m-HfO2, Sn_Hf defect, charge -2
functional: r2SCAN
displacement of Sn from the lattice site: 0.13 Å

bixbyite In2O3 (Ia-3), Sn_In defect, S6-symmetric In site, charge +1
functional: r2SCAN
displacement of Sn from the lattice site: 0.00 Å

cubic AlSb, Sn_Al defect, charge +1
functional: r2SCAN
displacement of Sn from the lattice site: 0.00 Å

alpha-Ge, Sn_Ge defect, neutral
functional: r2SCAN
displacement of Sn from the lattice site: 0.00 Å

alpha-Al2O3 (R-3c), Sn_Al defect, charge +1
functional: r2SCAN
displacement of Sn from the lattice site: 0.06 Å